Computed values

| Crystal | Symmetry | Case | Method | Remark | Result |
|---|---|---|---|---|---|
| otherwise H-terminated Si(110) | - | band of the Ge-Si stretch of SiH bonded to two Cl and Ge (one mode per cell) at the reacting site after the step SiH2Cl2(g) → SiHCl2* + H* (at two bonded surface atoms (bare Ge and bare Ge)), simulation cell of 1.3 nm² | GGA-PBEsol | the product may have lower forms | harmonic wavenumber 322 cm-1 |
| W(110) (clean) | - | band of the bend of CH bonded to two C and two W (mixed with the bend of CH bonded to two C and three W; the 4th highest in wavenumber of 5 such; one mode per cell) at the reacting site after the step RuCp2 → Ru(C5H5)* + C5H5*, simulation cell of 1.1 nm² | r2SCAN+rVV10 | such values missed their lab check in r2SCAN+rVV10; the product may have lower forms | harmonic wavenumber 807 cm-1 |
| bare Al(111) | - | band of the Al-C stretch of C bonded to Al and O (one mode per cell) at the reacting site after the step Ru(dmbd)(CO)3 → Ru(dmbd)(CO)2* + CO* (dmbd = 2,3-dimethylbutadiene), 1.1 nm² cell | r2SCAN+rVV10 | such values missed their lab check in r2SCAN+rVV10; the product may have lower forms | harmonic wavenumber 417 cm-1; harmonic wavenumber with D in place of H 417 cm-1 |
| Ir(111) (clean) | - | band of the symmetric C-H stretch of CH3 bonded to Al (one mode per cell) at the reacting site before the step Cl* + AlMe2* → AlMe2Cl (earlier: AlMe2Cl monomer dissociates at its bond to Cl), simulation cell of 1.0 nm² | r2SCAN+rVV10 | such values missed their lab check in r2SCAN+rVV10 | harmonic wavenumber 3006 cm-1; anharmonic wavenumber (Morse estimate) 2879 cm-1; harmonic wavenumber with D in place of H 2156 cm-1 |
| Ru(0001) (clean) | - | band of the bend of CH bonded to two C, Pt and Ru (mixed with the C-C stretch of CH bonded to two C, Pt and Ru; the 2nd highest in wavenumber of 8 such; 2 modes per cell) at the reacting site after the step Pt(MeCp)Me3 → C9H15Pt* + H* (Pt(MeCp)Me3 dissociates at a C-H bond of the ring's methyl), simulation cell of 1.0 nm² | GGA-PBEsol | such values missed their lab check in r2SCAN+rVV10; the product may have lower forms | harmonic wavenumber (intensity-weighted mean) 1268 cm-1 |
| hydroxylated α-cristobalite SiO2(101) (single silanols, 4.9 OH/nm²) | - | band of the torsion of OH bonded to Si (one mode per cell) at the reacting site before the step O-Ru(C5H5)(CO)2* + H2O → O-Ru(OH)(CO)2* + CpH (earlier: RuCpEt(CO)2 binds at O-H and loses Et as C2H6), simulation cell of 1.6 nm² | rev-vdW-DF2 | such values missed their lab check in r2SCAN+rVV10; less sure, as it couples to atoms that were held | harmonic wavenumber 568 cm-1 |
| baddeleyite (zirconium dioxide) | - | Y–C complex (Y_Zr–C_O), charge +3, at a 3-fold site of O, C1 symmetry, local vibrational mode: the highest of 3, mainly a stretch of O-C | PBEsol at r2SCAN's lattice | its lab check passed, but had no case like this | harmonic wavenumber 1290 cm-1 |
| zinc-blende ZnS | F-43m | H–Ag complex (H_i–Ag_Zn), charge 0, C3v symmetry, local vibrational mode: the 3rd highest of 4, mostly of atoms other than the defect's H, 2-fold degenerate, in a phonon gap | r²SCAN | its lab check passed, but had no case like this | harmonic wavenumber 260 cm-1; harmonic wavenumber (64-site cell, one k-point) 262 cm-1; harmonic wavenumber (D in place of the defect's H) 252 cm-1 |
| wurtzite zinc oxide | - | Zn–N complex (Zn_i–N_O), charge +1, C1 symmetry, local vibrational mode: the highest of 3 found about its light atoms, mainly a stretch of Zn-N | r²SCAN | its lab check passed, but had no case like this | harmonic wavenumber 658 cm-1; harmonic wavenumber (¹⁵N in place of ¹⁴N at the defect's N) 640 cm-1 |
| Mo(110) (clean) | - | band of the antisymmetric W-Cl stretch of Cl bonded to Mo and W (one mode per cell) at the reacting site before the step WCl4* → WCl3* + Cl* (earlier: WCl5 dissociates at its bond to Cl), simulation cell of 1.1 nm² | r2SCAN+rVV10 | such values missed their lab check in r2SCAN+rVV10 | harmonic wavenumber 309 cm-1 |
| hexagonal lanthana | - | vacancy–Al complex (V_La–Al_La), charge -3, C1 but nearly Cs symmetry, local vibrational mode: the 3rd highest of 4 | HSE06 at r2SCAN's lattice | its lab check passed, but had no case like this | harmonic wavenumber 632 cm-1 |
| amorphous Si3N4 with 4.3 NH2 and 4.3 NH per nm² | - | band of the Si-N stretch of NH bonded to two Si (mixed with the Si-N stretch of NH2 bonded to Si; one mode per cell) at the reacting site before the step N-H* + Hf(NMe2)4 → N-Hf(NMe2)3* + HNMe2, 1.2 nm² cell | r2SCAN+rVV10 | such values missed their lab check in r2SCAN+rVV10; one small patch, and a learned potential made the glass | harmonic wavenumber 904 cm-1 |